DFT results

Within r2SCAN, In substituting for Sc in ScSnTe in P4/nmm (1 in 8) is found to have an a-axis lattice constant of 4.133 Å, a c-axis lattice parameter of 9.060 Å, an avg. dopant–NN distance (9 neighbors) of 3.245 Å and a relative change in mean atomic volume of 2.038 %.
A neutral antimony-site vacancy (next to 2 Fe and 8 Zr) in Zr10FeSb5 in C2 (32-atom host supercell) was studied in LDA (remark: doubtful), where its total magnetization of the cell equals 3.183 μB.
the (100) LaCuRhGe2 surface in I-4m2 (4.2 Å thick film) was studied in r2SCAN, where its mean nearest-neighbor separation equals 2.483 Å, its extent of the slab's atomic coordinates along the surface normal equals 3.273 Å and its shortest interatomic distance equals 2.433 Å.
Within HSE06, Ru2Cu7PtAl4 in Amm2 is found to have a density of states within about 0.4 eV of the Fermi energy of 0.440 states/eV per atom.
Sn substituting for S in rock-salt CdS in Fm-3m (1 in 16) was studied in BLYP (remark: doubtful), where its total magnetization of the cell equals 1.927 μB and its largest atomic spin magnetic moment equals 0.367 μB.
Within PBEsol, a (001) surface slab of Au2Cu3 (≈15 Å thick, Au → Pd substitution at the outermost Au sites) is found to have a density of states within about 0.2 eV of the Fermi energy of 0.378 states/eV per atom.
the (10-10) ScZr2N3 surface in P-3m1 (11.1 Å thick film) was studied in HSE06, where its density of states within about 0.2 eV of the Fermi energy equals 0.250 states/eV per atom.
Within HISS, the (001) Cu2Al surface in I4_1/amd (16.7 Å thick film) is found to have a density of states within about 0.2 eV of the Fermi energy of 0.207 states/eV per atom.
Within PBEsol, the (11-20) HfTeH2 surface in R3m (5.3 Å thick film) is found to have an electron affinity χ of 4.12 eV.
Zr5Ru4Cu in P4/mmm was studied in LDA, where its density of states within about 0.2 eV of the Fermi energy equals 0.496 states/eV per atom.
the (100) BaNiO2 surface in Cmcm (14.1 Å thick film) was studied in r2SCAN, where its electron affinity χ equals 2.96 eV.
Within LDA, YMg15C16N32 in R-3m (remark: doubtful) is found to have a largest atomic spin magnetic moment of 0.056 μB.
A two-dimensional crystal of Sb3Se4 in R-3m (1-layer-thick film) was studied in MS0 (remark: doubtful: it includes the strain energy of another functional's geometry), where its heat of formation equals -0.12 eV atom⁻¹.
Sc2RuIr in Fm-3m was studied in r2SCAN+SOC, where its theoretical energy band gap equals 0.00 eV.
Within r2SCAN+D4+SOC, the (100) BaMgPF surface in P4/nmm (8.6 Å thick film) is found to have an ionization potential (IP) of 3.83 eV.
Within r2SCAN+SOC, the (001) Pt4Sn surface in Imma (14.7 Å thick film) is found to have a work function of 5.05 eV.
Within r2SCAN+D3(BJ)+SOC, the (10-10) Ti3Pd3Ge2Si surface in P-62m (5.7 Å thick film) is found to have a work function of 3.79 eV.
Within PBEsol, Ba4N2HBr in R-3m (remark: without LO-TO splitting) is found to have a highest optical phonon frequency at Γ of 717 cm^-1.
Within r2SCAN, Ti5NbMo4Co2 in I4/mmm is found to have a theoretical density of 7.634 g cm⁻³, a mean nearest-neighbor separation of 2.677 Å, an a-axis lattice constant of 4.407 Å, a c-axis lattice parameter of 18.68 Å, an average distance from Ti to its 8 nearest neighbors of 2.692 Å and an average distance from Nb to its 8 nearest neighbors of 2.731 Å.
Ag5Al4 in I4/mmm was studied in HSE06 (remark: doubtful: it includes the strain energy of another functional's geometry), where its heat of formation equals -0.01 eV atom⁻¹.
Within LDA, the (110) Sr2AgZn surface in P4/mmm (8.2 Å thick film) is found to have a work function of 2.02 eV.
Within LDA, a neutral Fe vacancy in BaFe2Al9 in P6/mmm (24-atom cell, from the pure elements) (remark: doubtful: it includes the strain energy of another functional's geometry) is found to have a ΔEf of 1.84 eV.
Within vdW-DF-C09, HgZnO2 in I-42d is found to have a theoretical electronic gap between occupied and empty levels of 0.000 eV.
Within LDA, a neutral Ru vacancy (site 1 of 2) in ScBiRu2O6 in R3 (30-atom cell) (remark: doubtful: the average over energy may be far from the value at the Fermi level itself, and can even change the other way) is found to have a density of states within about 0.4 eV of the Fermi energy of 0.658 states/eV per atom.